Simulation summary

Task: estimate the PBE result for Sr₂ZrPbO₆ [P4/mmm] (in the Ba₂ZrPbO₆ lattice).
Answer: mean distance to the nearest neighbour 2.293 Å and mean distance from the Sr site to its 12 nearest neighbours 3.026 Å

Q: What does PBE give for Bi₃Sb₅ [R3m] (+2.25% shear deformation between [0001] and [112̄0])?
A: The mean distance to the nearest neighbour is 2.981 Å, the shortest distance from Bi to its first shell of neighbours is 3.014 Å and the longest distance from Bi to its first shell of neighbours is 3.044 Å.

Q: What does PBEsol give for WRuP₂ [Pmn2₁] (+3% shear deformation between [100] and [001])?
A: The mean distance to the nearest neighbour is 2.431 Å, the shortest distance from W to its first shell of neighbours is 2.439 Å and the longest distance from W to its first shell of neighbours is 2.483 Å.

Task: estimate the PBE result for SrFCl [P4/nmm] (in the BaFCl lattice).
Answer: mean distance to the nearest neighbour 2.849 Å and mean distance from the Sr site to its 4 nearest neighbours 2.603 Å

Task: estimate the PBEsol result for Cu₆Hg₃As₄S₁₂ [R3] (-3% [0001] uniaxial strain, lateral dimensions fixed).
Answer: mean distance to the nearest neighbour 2.280 Å, shortest distance from S to its first shell of neighbours 2.219 Å and longest distance from S to its first shell of neighbours 2.558 Å

Q: What does PBE give for a 2D slab of CrSiTe₃ (biaxially strained in plane by +1%)?
A: The mean distance to the nearest neighbour is 2.549 Å, the height between the outermost atoms is 3.417 Å, the shortest distance from Cr to its first shell of neighbours is 2.792 Å and the longest distance from Cr to its first shell of neighbours is 2.792 Å.

Task: estimate the PBEsol result for TiVO₄ [P4̄2₁m] ((001) in-plane biaxial strain of +1.5%, no out-of-plane cell relaxation).
Answer: mean distance to the nearest neighbour 1.898 Å, shortest distance from O to its first shell of neighbours 1.874 Å and longest distance from O to its first shell of neighbours 2.003 Å

Task: estimate the PBE result for Cd₃Se₂Te [P3m1] (+1.2% shear deformation between [11̄00] and [112̄0]).
Answer: mean distance to the nearest neighbour 2.712 Å, shortest distance from Te to its first shell of neighbours 2.816 Å and longest distance from Te to its first shell of neighbours 2.866 Å